Crystal & Symmetry & Theory & E$_{f}$ [eV per atom] \\
\hline
LuSeS & P4/nmm & vdW-DF3-opt2 & -1.6 \\
ZnCdHg$_{2}$Se$_{4}$ & I-4, #82 & r2SCAN+rVV10 & -0.5 \\
ThPa4Co5Sn5 & I-4 & DFT (r2SCAN) & -0.4 \\
AlReMo$_{2}$Si$_{5}$ & I4mm, #107 & DFT (r2SCAN) & -0.5 \\
Tl3CuSn2Se3S3 & P63 & DFT (r2SCAN) & -0.4 \\
NaPa2TaO8 & C2 & r2SCAN+rVV10 & -3.4 \\
Mg$_{3}$Y$_{3}$N$_{5}$ & R3m, #160 & DFT (r2SCAN) & -1.4 \\
GaPBr & P-3m1 & r2SCAN+rVV10 & -0.6 \\
Zr3Be2C4 & R-3m & r2SCAN+rVV10 & -0.7 \\
Sc3SnB & Pm-3m & DFT (r2SCAN) & -0.7 \\
Sb(SO4)F & Cc & DFT (r2SCAN) & -1.6 \\
TaNaSeF$_{4}$ & Cc, #9 & r2SCAN+rVV10 & -2.8 \\
HfRbCsCl$_{6}$ & P3m1, #156 & DFT (r2SCAN) & -2.3 \\
Al$_{4}$AuPd & I4$_{1}$/amd, #141 & DFT (r2SCAN) & -0.6 \\
GaCuSi$_{2}$As$_{4}$ & P-42c, #112 & hybrid DFT (HSE06) & -0.2 \\
NiYSi & P6$_{3}$/mmc, #194 & DFT (r2SCAN) & -0.8 \\